Computed values

Li3InGa (R3m), (11-20) surface, 9.2 Å film by PBEsol (remark: doubtful) → DOS within ~0.2 eV of E<sub>F</sub> 0.305 states/eV per atom
AlBN<sub>2</sub>, sheet by PBEsol → CBM depth below vacuum 1.97 eV
In2AlAs3 (I-4m2), (100) surface, 4.2 Å film by optB88-vdW → ionization potential (IP) 5.23 eV
NbTaNa<sub>2</sub>O<sub>6</sub> (R3) by PBE → Hill-averaged shear modulus G<sub>H</sub> 57.96 GPa, VRH Young's modulus 148.6 GPa, elastic stiffness c11 211.7 GPa, elastic stiffness c12 68.50 GPa, elastic stiffness c13 65.80 GPa, elastic stiffness c33 198.6 GPa